compound, symmetry, case, theory, result
CsBiTe2, R-3m, -, TASK, electron effective mass 0.22 mₑ
V2Se5, C2/c, -, DFT-LDA, N(E) within ~0.4 eV of E_F 0.805 states/eV per atom; electron spin polarization in an energy window around E_F 9.00 %; maximum local spin moment 0.575 μ_B
Ga5P3Sb2, Imm2, on the lattice of In5P3Sb2, HSE06 hybrid DFT, theoretical bandgap 0.00 eV
V₂Co, "I4/mcm, No. 140", -, HSE06 hybrid DFT, N(E) within ~0.2 eV of E_F 0.697 states/eV per atom; G_Hill 51.82 GPa; Young's modulus (Voigt–Reuss–Hill average) 144.9 GPa; C11 338.1 GPa; C12 231.7 GPa; C13 142.1 GPa
InGa3As4, Pmm2, -0.5% biaxial strain in the (010) plane, HSE06 hybrid DFT, average volume per atom 24.1 Å³ per atom
AgSn₂P₃, "Cc, No. 9", -, DFT (PBEsol), heat of formation 0.01 eV/atom
ZnYSn2, P4/mmm, -, r²SCAN+SOC, heat of formation -0.42 eV/atom
KCd₂BO₃BrCl, "R3, No. 146", -, r2SCAN meta-GGA, average volume per atom 25.4 Å³ per atom